Computed values

We ran r²SCAN on NaAg3Ge2O6 (P6322) (gap: HSE06, wavelength: 589, thickness: 500) and found that its theoretical Kane parameter E_p for the transition across the lowest direct bandgap is 0.00 eV. When V2Cr2Tl3KCl10F2 (P1) (gap: HSE06, wavelength: 589, thickness: 500) is calculated with r²SCAN, the theoretical Kane parameter E_p for the transition across the lowest direct bandgap is 0.00 eV. We ran r2SCAN+rVV10 on diopside (MgCaSi2O6) (C2/c) (gap: HSE06, wavelength: 589, thickness: 500) and found that its theoretical Kane parameter E_p for the transition across the lowest direct bandgap is 1.63 eV. When Mg32Cs8Sb3As21 (P4/mmm) (gap: HSE06, wavelength: 589, thickness: 500) is calculated with r²SCAN, the theoretical Kane parameter E_p for the transition across the lowest direct bandgap is 0.21 eV.